First-principles data

α-tungsten hexachloride was studied in r2SCAN+D3(BJ) (remark: doubtful), where its electron effective mass equals 1.12 m_0.
Within PBEsol, monoclinic Pb2Cd6Se7S (No. 8) (on the lattice of Pb2Sn6Se7S) is found to have an electron effective mass of 0.18 m_0.
Within MN12-SX, tetragonal CsLi2Cl3 (No. 115) is found to have an electron effective mass of 0.43 m_0.
trigonal ZrSiC2 (No. 156) was studied in PBEsol, where its electron effective mass equals 0.30 m_0.
Within PBEsol, Sn3Si2GeN8 (Cm) (at 10 GPa) is found to have an electron effective mass of 0.32 m_0.
Within PBEsol, Au3NO3Se (R3c) (remark: doubtful) is found to have an electron effective mass of 0.78 m_0.
Within PBEsol, rhombohedral PbSnMg2Se4 (No. 160) (remark: doubtful: the gap is so narrow that the bands may be inverted) is found to have an electron effective mass of 0.26 m_0.
Within PBEsol, rhombohedral NaYSSe (No. 160) is found to have an electron effective mass of 0.51 m_0.
Within HSE06, tetragonal zirconium oxide (+0.75% shear strain between [001] and [110]) is found to have an electron effective mass of 0.79 m_0.
Within r²SCAN, rhombohedral Sr3As2O8 (No. 166) (on the lattice of Sr3Nb2O8) is found to have an electron effective mass of 0.40 m_0.
Within SCAN, tetragonal Mg2CuAlS4 (No. 121) (on the lattice of Mg2CuAlSe4) is found to have an electron effective mass of 0.24 m_0.
Within rVV10, rhombohedral C4Cl3CoO4Ge (No. 146) is found to have an electron effective mass of 2.38 m_0.